Calculated properties

compound, space group, case, functional, remark, a_iso(²⁷Al) [MHz], ²⁷Al dipolar hyperfine coupling b (A∥ = a_iso + 2b) [MHz]
wurtzite aluminum nitride, "P63mc, no. 186", "Ru_{Al}, charge +2, spin 1/2, about Cs symmetry, nucleus: Al with 4 N at 1.86 to 1.96 Å, 3.05 Å from the atom with the most spin, mean of 2 alike", r2SCAN on HSE06 geometries, the isotropic part lacks core polarization, 4.58, 1.09
α-Al2O3, R-3c, "C on O's site next to interstitial Cu, charge 0, spin 1/2, about C1 symmetry, nucleus: Al with 5 O at 1.87 to 2.04 Å and 1 C at 1.97 Å, 3.55 Å from the atom with the most spin", DD-PBE0 on HSE06 geometries, the isotropic part lacks core polarization, 42.0, 3.89